With HSE06 on r2SCAN+rVV10 geometries, we obtain for a vacuum-separated ZrO2 (100) slab containing 6 cation planes and constructed from the antipolar orthorhombic structure (space group Pbca) (indices for (a, b, c) = (10.1, 5.3, 5.1) Å, 1 HF(ads) per 27 Å² on each side) (remark: this method missed its lab check; sensitive to the arrangement of H; the k-mesh can miss a band edge) an ionisation energy (from the bulk band edge, mean of both faces) of 9.14 eV. With r2SCAN+rVV10, we obtain for a vacuum-separated Hf0.5Zr0.5O2 (201) slab containing 7 cation planes and constructed from the antipolar orthorhombic structure (space group Pbca) (indexed with a = 10.0 Å, b = 5.2 Å, c = 5.1 Å, alternating Hf/Zr layers, no adsorbates) (remark: not checked against measurements; the k-mesh can miss a band edge) an ionisation energy (face with the higher vacuum level) of 6.10 eV, an ionisation energy (face with the lower vacuum level) of 6.06 eV, an electron affinity (face with the higher vacuum level) of 1.95 eV, an electron affinity (face with the lower vacuum level) of 1.91 eV and a theoretical band gap (counting any surface states) of 4.16 eV. With HSE06 on r2SCAN+rVV10 geometries, we obtain for an m-HfO2 (100) slab in vacuum (P21/c, 6 cation layers) (HF uptake: 2 per 27 Å² per face) (remark: this method missed its lab check; sensitive to the arrangement of H; the k-mesh can miss a band edge) an ionisation energy (from the bulk band edge, mean of both faces) of 8.79 eV.